Calculated properties

According to r2SCAN with the RPA's correction, a neutral Pt vacancy in ScPt5Si [P4/mmm] has a RPA-corrected platinum vacancy formation energy of 1.89 eV.
According to r2SCAN with the RPA's correction, a neutral Pt vacancy in LaPt3Ga2 [P6/mmm] has a RPA-corrected platinum vacancy formation energy of 2.06 eV.
At the r2SCAN with the RPA's correction level, a neutral vacancy on the Pt sublattice in L11 CuPt shows a RPA-corrected platinum vacancy formation energy of 1.94 eV.
At the r2SCAN with the RPA's correction level, a neutral vacancy on the Pt sublattice in L12 Pt3Sc [Pm-3m] shows a RPA-corrected platinum vacancy formation energy of 2.34 eV.
According to r2SCAN with the RPA's correction, a neutral Pt vacancy in Pt3Al [Pm-3m] has a RPA-corrected platinum vacancy formation energy of 1.85 eV.
According to r2SCAN with the RPA's correction, a neutral Pt vacancy in Pt6CuSn [Fm-3m] has a RPA-corrected platinum vacancy formation energy of 1.45 eV.
At the r2SCAN with the RPA's correction level, a neutral vacancy on the Pt sublattice in InPt5Si [P4/mmm] shows a RPA-corrected platinum vacancy formation energy of 0.94 eV.